Simulation summary

compound; symmetry; system; theory; remark; result; lab value
monoclinic Zr3GeO8; C2/m; -; vdW-DF2; -; "reciprocal of the direction-averaged inverse hole effective mass 2.051 m_0; G_H 87.58 GPa; VRH Young's modulus 224.2 GPa; Voigt-Reuss-Hill Poisson ratio ν_VRH 0.280; polycrystalline longitudinal elastic wave velocity v_l 7.519 km s⁻¹"; -
tetragonal silver lead tin selenide (Ag2PbSnSe4); I-4; shear strain of +2.25% between the [110] and [001] directions; PBE; doubtful; reciprocal of the direction-averaged inverse hole effective mass 0.737 m_0; -
monoclinic ordered InTe0.25Se0.375S0.375; Cm; -; rev-vdW-DF2; doubtful: the gap is so narrow that the bands may be inverted; reciprocal of the direction-averaged inverse hole effective mass 0.149 m_0; -
monoclinic ordered Hf0.25Zr0.25Ti0.5O2; Pm; (001) biaxial strain, ε_∥ = +1.6%, ε_⊥ = 0; PBE; doubtful; reciprocal of the direction-averaged inverse hole effective mass 2.721 m_0; -
ramsdellite-type titanium(IV) oxide; -; -; PBE; -; reciprocal of the direction-averaged inverse hole effective mass 1.979 m_0; TiO2 (anatase, I41/amd): hole mass 0.8 m_e
rhombohedral ordered In0.5GaAl0.5O3; R3; -; PBEsol; doubtful; reciprocal of the direction-averaged inverse hole effective mass 1.666 m_0; -
monoclinic ordered LiTa0.5Nb0.5O3; C2; (100) biaxial strain, ε_∥ = +2%, ε_⊥ = 0; r2SCAN; -; "reciprocal of the direction-averaged inverse hole effective mass 1.616 m_0; ΔE vs. the undeformed cell 4.641 meV atom⁻¹; mean in-plane stress σ_∥ (positive = tensile) 3.400 GPa"; -
GeSi3O8; C2/m; -; LDA; -; reciprocal of the direction-averaged inverse hole effective mass 1.236 m_0; -
orthorhombic ordered GaP0.125As0.75Sb0.125; Pmm2; +1% (001) biaxial strain; PBEsol+D3(BJ); doubtful: the gap is so narrow that the bands may be inverted; reciprocal of the direction-averaged inverse hole effective mass 0.056 m_0; -
Hf3ZrO8; P-4m2; -; PBE; doubtful; reciprocal of the direction-averaged inverse hole effective mass 1.284 m_0; -
tetragonal magnesium tin cadmium oxide (MgSn3Cd2O6); P4mm; -; r2SCAN; -; reciprocal of the direction-averaged inverse hole effective mass 0.871 m_0; -
orthorhombic ordered AlP0.5As0.5; Pmn21; -; LDA; doubtful; reciprocal of the direction-averaged inverse hole effective mass 0.445 m_0; -
YAlN2; R-3m; -; PBE; -; "reciprocal of the direction-averaged inverse hole effective mass 0.444 m_0; G_H 87.60 GPa; VRH Young's modulus 227.1 GPa; elastic modulus C11 328.4 GPa; elastic modulus C12 133.2 GPa"; -
rhombohedral AgRbBrI; R3m; -; PBE; -; reciprocal of the direction-averaged inverse hole effective mass 0.885 m_0; -
ordered W0.25Mo0.75S2; -; two-dimensional structure, uniaxial strain ε_xx = +4.5%, x ∥ shortest lattice vector; GLLB-SC; -; reciprocal of the direction-averaged inverse hole effective mass 1.752 m_0; -
orthorhombic barium lead zirconium oxide (BaPbZr2O6); Pmm2; -; rSCAN; doubtful; reciprocal of the direction-averaged inverse hole effective mass 1.711 m_0; -